Simulation summary

compound & system & functional & shortest bond from adsorbate Ru to surface Ru [angstrom] & d_min(C–Ru), adsorbate C to surface Ru [angstrom] & longest intra-adsorbate C-C bond length [angstrom] & length of the longest Ru-C bond within the adsorbed species [angstrom] & intramolecular Ru–H bond length of the adsorbed species [angstrom] & intramolecular C–H bond length of the adsorbed species [angstrom] \\
\hline
Ru(cyclo[CCHCHCHCHCH])(chd) adsorbed on Ru(10-15) & chd: 1,3-cyclohexadiene & rev-vdW-DF2 & 2.54 & 2.13 & 1.53 & 2.47 & 1.98 & 1.16 \\